- NiAs-type titanium(II) selenide, niobium-on-titanium substitution (Nb_Ti), 1 in every 18 substituted: r2SCAN near-Fermi-level density of states (DOS, window half-width ≈ 0.4 eV) 0.670 states/eV per atom
- ZnNbTi2 (I4/mmm), neutral nitrogen at an interstitial site (N_i), simulation box of 36 atoms: r2SCAN+rVV10+SOC near-Fermi-level density of states (DOS, window half-width ≈ 0.4 eV) 0.887 states/eV per atom
- SnGeC4Si2 (I-4): r2SCAN formation enthalpy 0.1 eV per atom
- ordered FrBr0.4I0.6 (C2/m): HSE06 volume 59 Å³/atom
- Cu4NaS4 (P-3m1): LDA near-Fermi-level density of states (DOS, window half-width ≈ 0.4 eV) 0.260 states/eV per atom
- Sr2ZnO2I2 (I4/mmm), sheet, 1 layer: rVV10 ionisation energy 5.4 eV
- Sn2InAg (P4/mmm), lead-on-silver substitution (Pb_Ag), 1 in every 9 substituted: AM05 near-Fermi-level density of states (DOS, window half-width ≈ 0.4 eV) 0.414 states/eV per atom
- AuPdBa4 (C2/c): HSE06 near-Fermi-level density of states (DOS, window half-width ≈ 0.4 eV) 0.693 states/eV per atom